Calculated properties

Formula  Case  Functional  Remark  Result
a-InGaZnO₄ (cooling rate 3 K/ps)  Zn atom (bonded to 5 O; 2.61 Å from the defect) at interstitial H (charge -1; as a hydroxyl; nearest metals Zn at 2.5 Å, Zn at 2.6 Å, Ga at 2.7 Å, Zn at 2.8 Å and Ga at 3.2 Å)  DFT-r2SCAN  such values missed their lab check; a learned potential made the glass; metals trap two of the electrons, and in HSE06 such forms are almost never as stable as charge +1; includes a lasting rearrangement of the glass; the sign means little, as η is near 1  ⁶⁷Zn NMR quadrupolar coupling parameter C_Q 19.8 MHz; quadrupole asymmetry parameter η 0.93
amorphous phase of In-Ga-Zn-O with 1:3:6 cation stoichiometry  Zn atom (bonded to 4 O at 1.92 to 2.03 Å), defect-free quenched configuration #2  r²SCAN with semicore states  such values missed their lab check; a learned potential made the glass  ⁶⁷Zn NMR quadrupolar coupling parameter C_Q -17.2 MHz
amorphous In-Ga-Zn oxide (In:Ga:Zn = 5:1:6)  Zn atom (bonded to 5 O; 2.75 Å from the defect) at interstitial H (charge +1; as a hydroxyl; nearest metals Zn at 2.6 Å, Zn at 2.6 Å, In at 2.6 Å, Zn at 2.8 Å and Zn at 2.8 Å)  DFT-r2SCAN  such values missed their lab check; a learned potential made the glass; includes a lasting rearrangement of the glass  ⁶⁷Zn NMR quadrupolar coupling parameter C_Q 10.7 MHz; quadrupole asymmetry parameter η 0.86
amorphous phase of In-Ga-Zn-O with 1:1:2 cation stoichiometry  Zn atom (bonded to 4 O; 3.32 Å from the defect) at interstitial H (charge -1; as H on metal; nearest metals Zn at 1.7 Å, In at 2.0 Å, Zn at 2.5 Å, Ga at 3.1 Å and Zn at 3.1 Å)  LAK on r²SCAN geometries  such values missed their lab check; a learned potential made the glass; usually not the lowest form at this charge; the sign means little, as η is near 1  ⁶⁷Zn NMR quadrupolar coupling parameter C_Q 15.4 MHz
amorphous In-Zn-O with In:Zn = 1:1  Zn atom (bonded to 5 O at 1.93 to 2.24 Å), defect-free quenched configuration #3  DFT-r2SCAN  such values missed their lab check; a learned potential made the glass  ⁶⁷Zn NMR quadrupolar coupling parameter C_Q -15.7 MHz; quadrupole asymmetry parameter η 0.81
amorphous phase of In-Ga-Zn-O with 5:1:3 cation stoichiometry  Zn atom (bonded to 4 O; 3.92 Å from the defect) at interstitial H (charge -1; as a hydroxyl; nearest metals Zn at 2.4 Å, In at 2.5 Å, In at 2.6 Å, In at 2.9 Å and In at 3.1 Å)  HSE06 on r²SCAN geometries  such values missed their lab check; a learned potential made the glass; it may ionize in a larger cell; metals trap two of the electrons, and in HSE06 such forms are almost never as stable as charge +1; includes a lasting rearrangement of the glass  ⁶⁷Zn NMR quadrupolar coupling parameter C_Q 24.4 MHz
amorphous In-Zn-O with In:Zn = 1:3  Zn atom (bonded to 4 O and 1 H; to 5 O without the defect; 1.86 Å from the defect) at interstitial H (charge -1; as H on metal; nearest metals Zn at 1.6 Å, Zn at 1.9 Å, In at 2.9 Å, Zn at 3.0 Å and Zn at 3.0 Å)  HSE06 on r²SCAN geometries  such values missed their lab check; a learned potential made the glass; usually not the lowest form at this charge  ⁶⁷Zn NMR quadrupolar coupling parameter C_Q -4.0 MHz
amorphous phase of In-Ga-Zn-O with 2:1:1 cation stoichiometry  Zn atom (bonded to 4 O; 3.84 Å from the defect) at an O vacancy (charge +2; the missing O was bonded to 1 In, 1 Ga and 2 Zn; nearest metals Zn at 1.9 Å, Ga at 2.0 Å, In at 2.0 Å, Zn at 2.7 Å and Zn at 3.7 Å)  HSE06 on r²SCAN geometries  such values missed their lab check; a learned potential made the glass; includes a lasting rearrangement of the glass  ⁶⁷Zn NMR quadrupolar coupling parameter C_Q -12.8 MHz